crystal; symmetry; case; method; conduction-band effective mass [mₑ]
MoMgPb2O6; I4/m; -; DFT (PBE); 1.01
Sr3Ti2HfO9; P4/mmm; +0.75% biaxial strain in the (001) plane; DFT (PBE); 0.66
SnGeSi2O8; P2/m; -; DFT (PBE); 0.28
cubic BiF3; -; -; DFT-LDA; 0.50
SnGe5Se2Te4; Cm; uniaxial strain ∥ [001]: +2%; DFT (PBE); 0.16
AlGaBN3; P3m1; at 10 GPa; DFT (PBE); 0.41
smithsonite (ZnCO3); -; biaxially strained by +1.5% in the (0001) plane; DFT-LDA; 0.66
Ti2ZrBa3O9; Pmm2; [100]–[010] shear strain: +1.12%; DFT (PBE); 0.77